Computed values

## Ni-Al compound Ni5Al3 (Cmmm), aluminum self-interstitial (Al_i), with the a axis shorter than b
r2SCAN meta-GGA results
remark: not checked against measurements; its lowest form is Al on Ni's site plus Ni interstitial; a lower path may exist; the path runs obliquely to this direction
pressure derivative of the migration enthalpy, ∂H_m/∂p, for hops along c: 1.4 Å^3
Vineyard attempt frequency along c: 43 THz